According to r²SCAN, Ca3YPd4 (space group P4/mmm) has an interband ε$_2$ at 3 eV of 5.1 and an interband ε$_2$ at 5 eV of 5.1.